DFT results

At the RPBE level, a single Mo adatom on Co(0001) with Ni in a quarter of its top layer (remark: functionals disagree on its spin; the added element's arrangement is assumed) shows a d_TS(ad–Co), shortest, lowest-barrier hop of 2.14 Å, a transition-state height above the clean surface's topmost atom, for the lowest-barrier hop of 1.65 Å, a QTAIM (Bader) charge at the saddle point of the lowest-barrier hop of 0.36 e and an abs(μ_spin) on the adatom (Hirshfeld, easiest-hop saddle) of 1.26 μB.